Computed values

Compound  Case  Method  Remark  Result
nitrided SiO$_{2}$ film on the polar 4H-SiC surfaces  O atom (bonded to 2 Si at 1.63 to 1.64 Å with an angle of 127°; 2.4 Å from the defect's centre; 2.3 Å into the amorphous SiO2 from the interface at the C face (000-1) of 4H-SiC) at an O vacancy (charge 0; 1.5 Å into the amorphous SiO2 from the interface at the C face (000-1) of 4H-SiC) in a stack  r2SCAN ΔSCF on HSE06 geometries  atoms' shifts narrowly missed their lab check; one small model of the interface  ΔBE(O 1s) vs. the interior mean of defect-free amorphous SiO$_{2}$ -0.41 eV
amorphous In-Ga-Zn-O (In:Ga:Zn = 4:1:1)  O atom (neighbours In at 2.03 Å (which has 4 O), Zn at 2.05 Å (5 O), In at 2.09 Å (4 O); 2.8 Å from the defect) at an O vacancy holding one H (charge +1; as H on metal; the missing O was bonded to 4 In; nearest metals In at 2.1 Å, In at 2.3 Å, In at 2.5 Å, In at 2.6 Å and Ga at 3.3 Å)  HSE06 ΔSCF on r2SCAN geometries  not checked against measurements; a learned potential made the glass; without the cell's charged background, about 0.2 eV higher per unit of positive charge  core-electron binding energy shift ΔCEBE of O 1s from the O mean in the defect-free film 0.26 eV